* Lu on top of BP (001): r²SCAN with HSE06 band edges (remark: this method failed a lab check: a barrier's change between two contacts on one III–V crystal; this method failed a lab check: a barrier's change between two nitrides or other such compounds on Si or Ge) n-SBH 0.650 eV, p-SBH 1.30 eV